Calculated properties

Crystal  Space group  System  Theory  Remark  Result
additional N atom in a-TaN  -  over-barrier hopping only, averaged over simulation cells  r2SCAN + harmonic transition-state theory  not checked against measurements; the glass itself settled at a site, which makes this unsure; a most stable site has a host atom moved to another place, and a lower one may have been missed; exchange with the host's own atoms wasn't searched, and may be easier; for H in metallic glasses such barriers are mostly above the measured ones; a learned potential made the glass; may be off by several orders of magnitude  log₁₀(D/m² s⁻¹) at 25 °C -59.0; log₁₀(D/m² s⁻¹) at 100 °C -48.4; log₁₀(D/m² s⁻¹) at 400 °C -29.7
Hf  P63/mmc  N migration by the interstitial mechanism, in the fastest direction, nearly isotropic  RPBE + harmonic transition-state theory on rescaled r2SCAN geometries and vibrations  the same calculation in r2SCAN missed its lab check on diffusivities  log₁₀ D (D in m²/s) at 100 °C -39.6; log₁₀ D (D in m²/s) at 400 °C -24.7; log₁₀ D (D in m²/s) at 800 °C -17.7; apparent activation energy of the diffusion coefficient at 400 °C 2.49 eV; log₁₀[D₀/(m² s⁻¹)] at 400 °C -6.0
additional H atom in a-Ti$_{37}$Al$_{27}$C$_{36}$  -  over-barrier hopping only, averaged over simulation cells  RPBE + harmonic transition-state theory on rescaled r2SCAN geometries and vibrations  not checked against measurements; for H in metallic glasses such barriers are mostly above the measured ones; a learned potential made the glass; may be off by several orders of magnitude  log₁₀(D/m² s⁻¹) at 25 °C -21.7; log₁₀(D/m² s⁻¹) at 100 °C -18.7; log₁₀(D/m² s⁻¹) at 400 °C -13.1
platinum  Fm$\bar{3}$m, #225  migration of the N interstitial  r2SCAN+rVV10 + harmonic transition-state theory on rescaled r2SCAN geometries and vibrations  the same calculation in r2SCAN missed its lab check on diffusivities; run without spin, though r2SCAN would give the crystal moments  log₁₀ D (D in m²/s) at 100 °C -30.6; log₁₀ D (D in m²/s) at 400 °C -19.7; log₁₀ D (D in m²/s) at 800 °C -14.6; apparent activation energy of the diffusion coefficient at 400 °C 1.81 eV; log₁₀[D₀/(m² s⁻¹)] at 400 °C -6.2
titanium disilicide  Fddd, #70  migration of the Br interstitial, fastest-direction component, along [001] indexed with a as the short axis and c as the long axis, host Si pushed off its site and replaced by Br in the equilibrium geometry  RPBE + harmonic transition-state theory on rescaled r2SCAN geometries and vibrations  not checked against measurements; the small cell strains the saddle, raising its energy; most of the impurity would be trapped at vacancies, so a measured diffusivity would be lower  log₁₀ D (D in m²/s) at 100 °C -34.6; log₁₀ D (D in m²/s) at 400 °C -22.2; log₁₀ D (D in m²/s) at 800 °C -16.4; apparent activation energy of the diffusion coefficient at 400 °C 2.07 eV; log₁₀[D₀/(m² s⁻¹)] at 400 °C -6.7
titanium(III) nitride  Fm$\bar{3}$m, #225  migration of the I interstitial, stable configuration: substitutional I on the N sublattice plus the ejected N atom  r2SCAN+rVV10 + harmonic transition-state theory on rescaled r2SCAN geometries and vibrations  not checked against measurements; the small cell strains the interstitial, raising its energy; the small cell strains the saddle, raising its energy; a lower path may have been missed; most of the impurity would be trapped at vacancies, so a measured diffusivity would be lower  log₁₀ D (D in m²/s) at 100 °C -59.3; log₁₀ D (D in m²/s) at 400 °C -35.9; log₁₀ D (D in m²/s) at 800 °C -25.1; apparent activation energy of the diffusion coefficient at 400 °C 3.89 eV; log₁₀[D₀/(m² s⁻¹)] at 400 °C -6.8
tantalum(III) nitride  P$\bar{6}$m2, #187  migration of the O interstitial, direction of minimum diffusivity, lying in the (001) plane  PBEsol + harmonic transition-state theory on rescaled r2SCAN geometries and vibrations  not checked against measurements; a lower path may have been missed; most of the impurity would be trapped at vacancies, so a measured diffusivity would be lower  log₁₀ D (D in m²/s) at 100 °C -65.2; log₁₀ D (D in m²/s) at 400 °C -38.7; log₁₀ D (D in m²/s) at 800 °C -26.3; apparent activation energy of the diffusion coefficient at 400 °C 4.42 eV; log₁₀[D₀/(m² s⁻¹)] at 400 °C -5.6
additional H atom in a-Ta$_{36}$Si$_{14}$N$_{50}$  -  over-barrier hopping only, averaged over simulation cells  PBEsol + harmonic transition-state theory on rescaled r2SCAN geometries and vibrations  not checked against measurements; a cell of the glass isn't fully settled; for H in metallic glasses such barriers are mostly above the measured ones; a learned potential made the glass; may be off by several orders of magnitude  log₁₀(D/m² s⁻¹) at 25 °C -31.2; log₁₀(D/m² s⁻¹) at 100 °C -26.2; log₁₀(D/m² s⁻¹) at 400 °C -17.2
osmium  P6$_{3}$/mmc, #194  migration of the H interstitial, tunneling neglected, along the fastest direction [001]  r2SCAN+rVV10 + harmonic transition-state theory on rescaled r2SCAN geometries and vibrations  the same calculation in r2SCAN missed its lab check on activation energies  log₁₀ D (D in m²/s) at 100 °C -13.3; log₁₀ D (D in m²/s) at 400 °C -10.2; log₁₀ D (D in m²/s) at 800 °C -8.8; apparent activation energy of the diffusion coefficient at 400 °C 0.52 eV; log₁₀[D₀/(m² s⁻¹)] at 400 °C -6.3
trinickel aluminide  Pm$\bar{3}$m, #221  migration of the F interstitial  r2SCAN+rVV10 + harmonic transition-state theory on rescaled r2SCAN geometries and vibrations  not checked against measurements; run without spin, though r2SCAN would give the crystal moments; most of the impurity would be trapped at vacancies, so a measured diffusivity would be lower  log₁₀ D (D in m²/s) at 100 °C -12.9; log₁₀ D (D in m²/s) at 400 °C -10.1; log₁₀ D (D in m²/s) at 800 °C -8.8; apparent activation energy of the diffusion coefficient at 400 °C 0.47 eV; log₁₀[D₀/(m² s⁻¹)] at 400 °C -6.5
Rh  Fm-3m  N migration by the interstitial mechanism  RPBE + harmonic transition-state theory on rescaled r2SCAN geometries and vibrations  the same calculation in r2SCAN missed its lab check on diffusivities  log₁₀ D (D in m²/s) at 100 °C -22.1; log₁₀ D (D in m²/s) at 400 °C -15.1; log₁₀ D (D in m²/s) at 800 °C -11.8; apparent activation energy of the diffusion coefficient at 400 °C 1.17 eV; log₁₀[D₀/(m² s⁻¹)] at 400 °C -6.3
niobium trialuminide  I4/mmm, #139  migration of the H interstitial, tunneling neglected, along the fastest diffusion direction, which lies in the (001) plane  r2SCAN + harmonic transition-state theory  not checked against measurements  log₁₀ D (D in m²/s) at 100 °C -13.2; log₁₀ D (D in m²/s) at 400 °C -9.9; log₁₀ D (D in m²/s) at 800 °C -8.4; apparent activation energy of the diffusion coefficient at 400 °C 0.54 eV; log₁₀[D₀/(m² s⁻¹)] at 400 °C -5.9
Mo$_{3}$Al  Pm$\bar{3}$n, #223  migration of the Cl interstitial  PBEsol + harmonic transition-state theory on rescaled r2SCAN geometries and vibrations  not checked against measurements; most of the impurity would be trapped at vacancies, so a measured diffusivity would be lower  log₁₀ D (D in m²/s) at 100 °C -11.1; log₁₀ D (D in m²/s) at 400 °C -9.0; log₁₀ D (D in m²/s) at 800 °C -8.1; apparent activation energy of the diffusion coefficient at 400 °C 0.35 eV; log₁₀[D₀/(m² s⁻¹)] at 400 °C -6.4
titanium  P6$_{3}$/mmc, #194  migration of the B interstitial, along the fastest diffusion direction, in the (001) plane  RPBE + harmonic transition-state theory on rescaled r2SCAN geometries and vibrations  the same calculation in r2SCAN missed its lab check on diffusivities  log₁₀ D (D in m²/s) at 100 °C -22.1; log₁₀ D (D in m²/s) at 400 °C -14.8; log₁₀ D (D in m²/s) at 800 °C -11.4; apparent activation energy of the diffusion coefficient at 400 °C 1.21 eV; log₁₀[D₀/(m² s⁻¹)] at 400 °C -5.7
nickel monoaluminide  Pm$\bar{3}$m, #221  migration of the F interstitial  RPBE + harmonic transition-state theory on rescaled r2SCAN geometries and vibrations  not checked against measurements; most of the impurity would be trapped at vacancies, so a measured diffusivity would be lower  log₁₀ D (D in m²/s) at 100 °C -11.0; log₁₀ D (D in m²/s) at 400 °C -9.3; log₁₀ D (D in m²/s) at 800 °C -8.5; apparent activation energy of the diffusion coefficient at 400 °C 0.29 eV; log₁₀[D₀/(m² s⁻¹)] at 400 °C -7.1
ruthenium monoaluminide  Pm$\bar{3}$m, #221  migration of the C interstitial  r2SCAN+rVV10 + harmonic transition-state theory on rescaled r2SCAN geometries and vibrations  not checked against measurements  log₁₀ D (D in m²/s) at 100 °C -29.7; log₁₀ D (D in m²/s) at 400 °C -19.2; log₁₀ D (D in m²/s) at 800 °C -14.3; apparent activation energy of the diffusion coefficient at 400 °C 1.76 eV; log₁₀[D₀/(m² s⁻¹)] at 400 °C -6.1
V2N  P-31m  H migration by the interstitial mechanism, no tunneling, in the fastest direction, within the (001) plane  r2SCAN + harmonic transition-state theory  not checked against measurements; reaching this path from the most stable site may cost more  log₁₀ D (D in m²/s) at 100 °C -16.1; log₁₀ D (D in m²/s) at 400 °C -11.7; log₁₀ D (D in m²/s) at 800 °C -9.7; apparent activation energy of the diffusion coefficient at 400 °C 0.72 eV; log₁₀[D₀/(m² s⁻¹)] at 400 °C -6.3
W  Im-3m  I migration by the interstitial mechanism  r2SCAN + harmonic transition-state theory  not checked against measurements; the small cell strains the interstitial, raising its energy; the small cell strains the saddle, raising its energy; most of the impurity would be trapped at vacancies, so a measured diffusivity would be lower  log₁₀ D (D in m²/s) at 100 °C -13.0; log₁₀ D (D in m²/s) at 400 °C -10.5; log₁₀ D (D in m²/s) at 800 °C -9.4; apparent activation energy of the diffusion coefficient at 400 °C 0.42 eV; log₁₀[D₀/(m² s⁻¹)] at 400 °C -7.4
copper  Fm$\bar{3}$m, #225  migration of the O interstitial  r2SCAN+rVV10 + harmonic transition-state theory on rescaled r2SCAN geometries and vibrations  the same calculation in r2SCAN missed its lab check on diffusivities  log₁₀ D (D in m²/s) at 100 °C -14.9; log₁₀ D (D in m²/s) at 400 °C -11.1; log₁₀ D (D in m²/s) at 800 °C -9.3; apparent activation energy of the diffusion coefficient at 400 °C 0.63 eV; log₁₀[D₀/(m² s⁻¹)] at 400 °C -6.3
gold dialuminide  Fm$\bar{3}$m, #225  migration of the O interstitial  PBEsol + harmonic transition-state theory on rescaled r2SCAN geometries and vibrations  not checked against measurements  log₁₀ D (D in m²/s) at 100 °C -9.2; log₁₀ D (D in m²/s) at 400 °C -8.3; log₁₀ D (D in m²/s) at 800 °C -7.9; apparent activation energy of the diffusion coefficient at 400 °C 0.15 eV; log₁₀[D₀/(m² s⁻¹)] at 400 °C -7.2
ruthenium monosilicide  Pm$\bar{3}$m, #221  migration of the F interstitial  r2SCAN + harmonic transition-state theory  not checked against measurements; most of the impurity would be trapped at vacancies, so a measured diffusivity would be lower  log₁₀ D (D in m²/s) at 100 °C -16.8; log₁₀ D (D in m²/s) at 400 °C -12.3; log₁₀ D (D in m²/s) at 800 °C -10.2; apparent activation energy of the diffusion coefficient at 400 °C 0.75 eV; log₁₀[D₀/(m² s⁻¹)] at 400 °C -6.7
platinum dialuminide  Fm$\bar{3}$m, #225  migration of the O interstitial  r2SCAN + harmonic transition-state theory  not checked against measurements; a lower, broken-up form of the interstitial isn't counted  log₁₀ D (D in m²/s) at 100 °C -10.4; log₁₀ D (D in m²/s) at 400 °C -9.0; log₁₀ D (D in m²/s) at 800 °C -8.3; apparent activation energy of the diffusion coefficient at 400 °C 0.24 eV; log₁₀[D₀/(m² s⁻¹)] at 400 °C -7.2
Ti$_{2}$CN  I4$_{1}$/amd, #141  migration of the H interstitial, ∥ (001) plane, direction of lowest diffusivity, no quantum tunneling  r2SCAN+rVV10 + harmonic transition-state theory on rescaled r2SCAN geometries and vibrations  not checked against measurements; most of the impurity would be trapped at vacancies, so a measured diffusivity would be lower  log₁₀ D (D in m²/s) at 100 °C -12.8; log₁₀ D (D in m²/s) at 400 °C -10.1; log₁₀ D (D in m²/s) at 800 °C -8.9; apparent activation energy of the diffusion coefficient at 400 °C 0.44 eV; log₁₀[D₀/(m² s⁻¹)] at 400 °C -6.8
titanium monoaluminide  P4/mmm, #123  migration of the C interstitial, along the fastest diffusion direction, in the (001) plane  r2SCAN + harmonic transition-state theory  not checked against measurements; run without spin, though r2SCAN would give the crystal moments; reaching this path from the most stable site may cost more  log₁₀ D (D in m²/s) at 100 °C -40.1; log₁₀ D (D in m²/s) at 400 °C -24.9; log₁₀ D (D in m²/s) at 800 °C -17.7; apparent activation energy of the diffusion coefficient at 400 °C 2.56 eV; log₁₀[D₀/(m² s⁻¹)] at 400 °C -5.7
cobalt metal  Fm$\bar{3}$m, #225  migration of the C interstitial, FM  PBEsol + harmonic transition-state theory on rescaled RPBE geometries and vibrations  the same calculation in RPBE missed its lab check on diffusivities  log₁₀ D (D in m²/s) at 100 °C -32.5; log₁₀ D (D in m²/s) at 400 °C -20.5; log₁₀ D (D in m²/s) at 800 °C -14.9; apparent activation energy of the diffusion coefficient at 400 °C 2.00 eV; log₁₀[D₀/(m² s⁻¹)] at 400 °C -5.5
Al3Sc  Pm-3m  He migration by the interstitial mechanism  r2SCAN + harmonic transition-state theory  not checked against measurements; most of the impurity would be trapped at vacancies, so a measured diffusivity would be lower  log₁₀ D (D in m²/s) at 100 °C -19.1; log₁₀ D (D in m²/s) at 400 °C -12.9; log₁₀ D (D in m²/s) at 800 °C -10.1; apparent activation energy of the diffusion coefficient at 400 °C 1.02 eV; log₁₀[D₀/(m² s⁻¹)] at 400 °C -5.3
IrO2  P42/mnm  H migration by the interstitial mechanism, no tunneling, in the fastest direction, along [001]  RPBE + harmonic transition-state theory on rescaled r2SCAN geometries and vibrations  not checked against measurements  log₁₀ D (D in m²/s) at 100 °C -16.4; log₁₀ D (D in m²/s) at 400 °C -11.7; log₁₀ D (D in m²/s) at 800 °C -9.5; apparent activation energy of the diffusion coefficient at 400 °C 0.78 eV; log₁₀[D₀/(m² s⁻¹)] at 400 °C -5.9
additional C atom in a-TiSi  -  over-barrier hopping only, averaged over simulation cells  PBEsol + harmonic transition-state theory on rescaled r2SCAN geometries and vibrations  not checked against measurements; for H in metallic glasses such barriers are mostly above the measured ones; a learned potential made the glass; may be off by several orders of magnitude  log₁₀(D/m² s⁻¹) at 25 °C -43.3; log₁₀(D/m² s⁻¹) at 100 °C -35.9; log₁₀(D/m² s⁻¹) at 400 °C -22.8
Ru  P63/mmc  Br migration by the interstitial mechanism, in the fastest direction, within the (001) plane  r2SCAN + harmonic transition-state theory  not checked against measurements; the small cell strains the interstitial, raising its energy; the small cell strains the saddle, raising its energy; most of the impurity would be trapped at vacancies, so a measured diffusivity would be lower  log₁₀ D (D in m²/s) at 100 °C -15.2; log₁₀ D (D in m²/s) at 400 °C -11.3; log₁₀ D (D in m²/s) at 800 °C -9.5; apparent activation energy of the diffusion coefficient at 400 °C 0.64 eV; log₁₀[D₀/(m² s⁻¹)] at 400 °C -6.5
dititanium nitride  P4$_{2}$/mnm, #136  migration of the F interstitial, along [001], the fastest diffusion direction  r2SCAN + harmonic transition-state theory  not checked against measurements  log₁₀ D (D in m²/s) at 100 °C -9.1; log₁₀ D (D in m²/s) at 400 °C -8.3; log₁₀ D (D in m²/s) at 800 °C -7.9; apparent activation energy of the diffusion coefficient at 400 °C 0.14 eV; log₁₀[D₀/(m² s⁻¹)] at 400 °C -7.2
niobium(III) nitride  P$\bar{6}$m2, #187  migration of the H interstitial, ∥ (001) plane, direction of lowest diffusivity, no quantum tunneling  r2SCAN + harmonic transition-state theory  not checked against measurements  log₁₀ D (D in m²/s) at 100 °C -36.2; log₁₀ D (D in m²/s) at 400 °C -22.5; log₁₀ D (D in m²/s) at 800 °C -16.2; apparent activation energy of the diffusion coefficient at 400 °C 2.27 eV; log₁₀[D₀/(m² s⁻¹)] at 400 °C -5.5
iridium monosilicide  Pnma, #62  migration of the O interstitial, along [010], the fastest diffusion direction  PBEsol + harmonic transition-state theory on rescaled r2SCAN geometries and vibrations  not checked against measurements; one hop wasn't confirmed by a DFT saddle, so a barrier may be higher; most of the impurity would be trapped at vacancies, so a measured diffusivity would be lower  log₁₀ D (D in m²/s) at 100 °C -8.9; log₁₀ D (D in m²/s) at 400 °C -8.0; log₁₀ D (D in m²/s) at 800 °C -7.6; apparent activation energy of the diffusion coefficient at 400 °C 0.14 eV; log₁₀[D₀/(m² s⁻¹)] at 400 °C -7.0